Simulation summary

Ga2NAs in P3m1, neutral As interstitial, 36-atom cell, from the pure elements; SevenNet-l3i5 (machine-learned potential) (remark: doubtful); defect formation energy: 0.69 eV